DFT results

compound & space group & system & functional & remark & result \\
\hline
Ir & - & - & RPBE & not checked against measurements & squared intraband plasma frequency in energy units, ħ²ω_p² 106 eV² \\
polar orthorhombic ZrO$_2$ whose cation sites are 6.25% Al and 6.25% Ga, with 3.12% of the O sites vacant to compensate & - & stress-free, single Zr$_{28}$Al$_2$Ga$_2$O$_{62}$ special quasirandom structure, collective polarization reversal through the Pbcm intermediate with oxygen crossing the cation planes & r2SCAN & the same calculation in r2SCAN+rVV10 missed its lab check; the polar phase is strongly distorted; includes an atom's hop to another site; real films switch at far lower fields & forward intrinsic coercive field (maximum-slope estimate from the switching path) 22.4 MV/cm; ideal coercive field from the steepest point of the switching energy profile, backward 12.9 MV/cm \\
YB$_{12}$ & Fm$\bar{3}$m, no. 225 & r²SCAN geometry & PBEsol & - & ρ₀ × λ, isotropic constant electron mean free path 18.6 ×10⁻¹⁶ Ω m² \\
the gas-phase ion-pair formation e⁻ + LaH → La⁺ + H⁻ + e⁻ & - & - & CCSD(T)//ωB97X-D3(BJ) & not checked against measurements; an atom's spin-orbit lowering may be too small & thermochemical threshold at 0 K 7.57 eV \\
Hf(NEtMe)4 adsorbed on α-quartz SiO2(0001) with 9.7 geminal silanols per nm² & - & adsorbed without dissociation, 0.70/nm² & r²SCAN+rVV10 & at best metastable, as a reacted form is lower in r2SCAN+rVV10 & E$_{def}$,surf 0.01 eV; distortion energy of the adsorbate, E$_{dist}$,ads 0.07 eV; interaction energy of adsorbate and substrate frozen in their adsorbed geometries -0.90 eV; non-local dispersion part of the adsorption energy -0.65 eV \\
reaction cyclo[CH2CHCHCHCHCH]* → C6H6* + H* on Al-terminated RuAl(100) & - & - & RPBE//rev-vdW-DF2 & not checked against measurements & energy change of the surface reaction, each species adsorbed on its own -0.12 eV \\
amorphous InGaZnO_x (In/Ga/Zn molar ratio 5/1/6) & - & O atom (neighbours Zn at 1.93 Å (which has 5 O), In at 2.16 Å (6 O), In at 2.22 Å (6 O), In at 2.41 Å (6 O)), undefected host, quenched structure no. 4, broadening width 1 eV, energies corrected to reproduce the experimental peak in ZnO & r²SCAN with half a core hole & not checked against measurements; a learned potential made the glass & O K-edge absorption cross section at the 1st of 3 peaks 1.11 Mb; O K-edge absorption cross section at the 2nd of 3 peaks 1.08 Mb; oxygen K-edge X-ray absorption cross section at peak 3 of 3 0.40 Mb \\
vacant O site near the boundary between non-crystalline Al$_2$O$_3$ and non-crystalline In$_3$GaZn$_2$O$_8$ & - & 5.2 Å from interface 2 in a-In$_3$GaZn$_2$O$_8$, coordinated by 2 In and 2 Zn, E$_F$ at the a-In$_3$GaZn$_2$O$_8$ VBM, chemical potential referenced to O$_2$ molecules & r2SCAN & one site in one model; a lower structure may be missing; not checked against measurements & defect formation energy in charge state +2 0.69 eV \\
the reaction Mo((CH3)3CNH)(NH)* → Mo(NH)* + (CH3)3CNH* on Mo/N-terminated β-Mo2N(001) & - & - & r²SCAN+rVV10//rev-vdW-DF2 & the same calculation in rev-vdW-DF2 missed its lab check; no saddle was found on the path & energy barrier of the proposed pathway from the adsorbed reactant 1.23 eV \\
reaction Al(CH3CH(CH2)CH3)(iPr-amd)* → Al(iPr-amd)* + CH3CH(CH2)CH3* on Al-terminated θ-CuAl2(001) & - & iPr-amd: N,N'-diisopropylacetamidinate & RPBE//rev-vdW-DF2 & the saddle has no imaginary mode on a rigid slab & activation energy from the adsorbed reactant 0.91 eV \\
rock salt AlN with Ti on 4.17% of the cation sites and C on 4.17% of the anion sites & - & stress-free, one quasi-random Al46Ti2C2N46 cell & r2SCAN & not checked against measurements & a-axis lattice parameter 4.059 Å \\
first intermediate in the aqueous cleavage of the Ge-O bond of Ge(OH)3-OSiH3 (a cluster model of SiGe's oxide) by HF2⁻ with NH4⁺ & - & 3 further explicit waters, etchant at 1 mol/L, its parts already together, associative path; at this point: adduct & B3LYP-D4/C-PCM & - & r(Ge–O_leaving) 1.850 Å; Ge–F distance to the incoming group 1.923 Å; angle subtended at the central atom by the added group and the leaving group 179 ° \\
reaction Ti(N(CH3)2)2(C2H5)Cl* → Ti(N(CH3)2)2(C2H4)Cl* + H* on Al-terminated Al3Ti(110) & - & - & rev-vdW-DF2 & this method missed its lab check; further bonds break past the saddle & activation energy from the adsorbed reactant 0.53 eV \\
RuCl2(CO)* → RuCl2* + CO* on Ru/Si-terminated RuSi(110) with the CsCl structure & - & - & rev-vdW-DF2 & this method missed its lab check & activation energy from the adsorbed reactant 0.99 eV \\
InGaZnO$_4$ in a low-density amorphous state at 4.75 g/cm³ & - & O atom (bonded to 2 In and 1 Ga; 3.03 Å from the defect) at an O vacancy (charge +2; the missing O was bonded to 2 In and 1 Ga; nearest metals In at 1.9 Å, In at 2.5 Å, Ga at 2.7 Å, Ga at 3.4 Å and In at 3.8 Å) & HSE06 on r²SCAN geometries & such values missed their lab check; a learned potential made the glass & ¹⁷O quadrupolar coupling constant C_Q 5.26 MHz \\
sinoite (Si$_2$N$_2$O) & - & silicon-site phosphorus ($\mathrm{P_{Si}}$), charge -2, spin 1/2, about C1 symmetry, nucleus: O with 1 Si at 1.62 Å and 1 P at 1.63 Å, 1.63 Å from the atom with the most spin & DD-PBE0 on HSE06 geometries & this charge is never the stable one & isotropic ¹⁷O hyperfine constant A$_{iso}$ -7.16 MHz; A$_{dip}$(¹⁷O) (A∥ = A$_{iso}$ + 2A_dip) -9.92 MHz; ¹⁷O quadrupole coupling constant -5.40 MHz; spin-up minus spin-down electron count in the atom's Voronoi cell 0.061 electrons \\